DFT results

| formula | case | method | remark | result |
|---|---|---|---|---|
| MoO2F2/SiH4 thermal ALD process for Mo on Mo(110) | doses: 10 Pa for 2 s then 100 Pa for 10 s, with 5 s purges | a mean-field microkinetic model on optB88-vdW//rev-vdW-DF2 (worse than guessing on published processes) | this model missed its lab check; saturation is unsure, as dense layers rebuild the surface; no growth of Mo, with solid Si favoured; that may be false, as this functional puts deposition too far uphill | net GPC (Mo, 100 °C) 0.00 atoms/nm²; net GPC (Mo, 200 °C) 0.00 atoms/nm²; net GPC (Mo, 300 °C) 0.00 atoms/nm²; net GPC (Mo, 400 °C) 0.00 atoms/nm² |
| thermal ALD process for Mo3Si with MoCl5 as the first precursor and SiH3CH3 as the second reactant on Si-terminated Mo3Si(110) | doses: 10 Pa for 2 s then 100 Pa for 10 s, with 5 s purges | a mean-field microkinetic model on r²SCAN+rVV10//rev-vdW-DF2 (worse than guessing on published processes) | this model missed its lab check; saturation is unsure, as dense layers rebuild the surface; no growth of Mo3Si, with solid C favoured; that may be false, as this functional puts deposition too far uphill | net GPC (Mo, 400 °C) 0.00 atoms/nm²; net GPC (Si, 400 °C) 0.00 atoms/nm² |